First-principles data

compound; system; method; remark; energy relative to the bulk rutile (P42/mnm) phase and free H2O at 0 K [meV per cation]; energy of the crystal that it was cut from relative to the bulk rutile (P42/mnm) phase [meV per cation]
I41/amd TiO2 (anatase) as a freestanding (100) slab 8 cation layers thick; 2×1 cell, with 2 H2O taken up on each face per 72 Å² cell; PBEsol on r2SCAN+rVV10 geometries; "not checked against measurements; these methods wrongly put other TiO2 phases below rutile"; 30.8; -63.4